DFT results

1. triclinic Na6RuF12 (P-1): r2SCAN mean Bader basin volume (Na) 8.5 Å³, mean Bader basin volume (Ru) 9.3 Å³, mean Bader basin volume (F) 16.2 Å³
2. La$_5$Ir$_2$Ge$_5$ (No. 12): r2SCAN permittivity at 633 nm (ε1) 2.3, permittivity at 633 nm (ε2) 14
3. Sr2NiSn6 (Amm2): r2SCAN states at Fermi level with spin-orbit coupling 0.39 per eV per atom
4. Y$_6$ZnSi$_2$ (No. 71): r2SCAN mean interband ε2 from 800 to 2500 nm 32
5. LiSr$_3$AuO$_6$ (No. 167): r2SCAN field gradient Vzz (Li) -0.061 ×10²¹ V/m², field gradient's asymmetry (Li) 0.00, quadrupole coupling size (Li) 0.059 MHz, highest NQR line (Li) 0.029 MHz, field gradient Vzz (Sr) -4.69 ×10²¹ V/m², field gradient's asymmetry (Sr) 0.64
6. Pd$_4$Al$_3$Ge (No. 146): r2SCAN unscreened plasma energy of free electrons 4.53 eV, lowest plasmon 18.15 eV, sunlight absorbed by an opaque piece 45 %, daylight through a 10 nm film 21 %, width of hyperbolic range 0.00 eV, mean interband ε2 from 800 to 2500 nm 20
7. NiB (Cmcm): r2SCAN wavelength (dip in reflectance) 750 nm, reflectance (dip in reflectance) 45 %
8. C$_9$H$_5$N$_2$NiS$_2$ (No. 15): r2SCAN+rVV10 nearest neighbours (C–H) 1.08 Å, nearest neighbours (C–N) 1.16 Å, nearest neighbours (C–C) 1.38 Å, nearest neighbours (C–S) 1.72 Å, nearest neighbours (Ni–C) 2.06 Å
9. Tm$_2$Os$_3$Ga$_{10}$ (No. 127): r2SCAN shear modulus 87.6 GPa, Young's modulus 218 GPa, Poisson ratio 0.25, density 10.9 g/cm³, hydrostatic bulk modulus 144 GPa, universal anisotropy index 0.21
10. IrAl3 (Cmcm): r2SCAN mean Bader basin volume (Ir) 33.5 Å³, mean Bader basin volume (Al) 8.7 Å³
11. CoThBr (No. 164): r2SCAN+rVV10 volume 24.8 Å³ per atom
12. BaNi$_3$Zn$_2$ (No. 191): r2SCAN electrons per atom (filled shells, Ba 5p) 6.0, band centre from the Fermi level (filled shells, Ba 5p) -13.29 eV, electrons per atom (filled shells, Ni 3d) 9.1, band centre from the Fermi level (filled shells, Ni 3d) -1.47 eV, electrons per atom (filled shells, Zn 3d) 10, band centre from the Fermi level (filled shells, Zn 3d) -7.34 eV
13. Mg$_3$TiNi$_4$ (No. 123): r2SCAN nearest neighbours (Ti–Ni) 2.51 Å, nearest neighbours (Mg–Ni) 2.62 Å
14. Sr$_2$Ag$_2$IrO$_6$ (No. 12): r2SCAN density 5.70 g/cm³
15. CrTi3(PO4)6 (R3): r2SCAN mean Bader charge (Cr) 2.36 e, mean Bader charge (Ti) 2.49 e, mean Bader charge (P) 3.91 e, mean Bader charge (O) -1.39 e
16. HfZn2Ga (P4/mmm): r2SCAN plasma frequency 5.38 eV, rms Fermi velocity 8.22 ×10⁵ m/s, resistivity times mean free path 14.9 ×10⁻¹⁶ Ω m², lowest plasma frequency 4.97 eV, highest plasma frequency 5.58 eV, resistivity times mean free path along best axis 13.9 ×10⁻¹⁶ Ω m²
17. YInGe (No. 63): r2SCAN states at the Fermi level per eV per atom of its element (Y 4d) 0.38, states at the Fermi level per eV per atom of its element (In 5s) 0.080, states at the Fermi level per eV per atom of its element (In 5p) 0.091, states at the Fermi level per eV per atom of its element (Ge 4s) 0.023, states at the Fermi level per eV per atom of its element (Ge 4p) 0.33
18. Ti7As2S2 (Imm2): r2SCAN unscreened plasma energy of free electrons 2.32 eV, least unscreened plasma energy over polarisations 1.70 eV, lowest plasmon 20.13 eV, sunlight absorbed by an opaque piece 42 %, daylight through a 10 nm film 22 %, width of hyperbolic range 0.00 eV
19. monoclinic LaGeO3Cl (C2/m): r2SCAN electron mass (at 9° from a) 0.61 m_e, electron mass (along b) 0.66 m_e, electron mass (at 9° from the normal to the ab plane) 1.5 m_e
20. KFeAs$_2$O$_7$ (No. 2): r2SCAN+U shifted to the HSE06 gap onset of direct absorption at 1 per μm 4.21 eV, computed onset above band gap 0.05 eV, onset of direct absorption at 10 per μm 4.38 eV, direct absorption at 589 nm 0.00 per μm, efficiency of an ideal solar cell 0.5 μm thick by direct absorption 0.0 %
21. Pb$_2$InNpCl$_8$ (No. 10): HSE06 computed least direct gap 3.02 eV
22. CdIn$_4$I$_6$ (No. 128): r2SCAN+rVV10 mean electron effective mass 0.33 electron masses
23. NiPt$_3$Zn$_4$ (No. 139): r2SCAN elastic constant (C11) 266 GPa, elastic constant (C12) 146 GPa, elastic constant (C13) 164 GPa, elastic constant (C33) 222 GPa, elastic constant (C44) 89.1 GPa, elastic constant (C66) 99.9 GPa
24. Mg2Ti3O8 (P63mc): r2SCAN field gradient Vzz (Ti) 4.46 ×10²¹ V/m², field gradient's asymmetry (Ti) 0.20, quadrupole coupling size (Ti) 26.6 MHz, highest NQR line (Ti) 5.68 MHz